compound & space group & case & functional & remark & isotropic ²⁹Si hyperfine coupling a [MHz] & axial ²⁹Si hyperfine coupling b (A∥ = a + 2b) [MHz] \\
\hline
4H-SiC & P63mc & C on Si's site next to Cl on C's site, 4H polytype, charge +2, spin 1/2, on the hexagonal site of Si and the quasi-cubic site of C, about Cs symmetry, nucleus: Si with 4 C at 1.88 to 1.94 Å, 3.06 Å from the atom with the most spin, mean of 2 alike & PBEsol on HSE06 geometries & the isotropic part lacks core polarization & -33.5 & -1.68 \\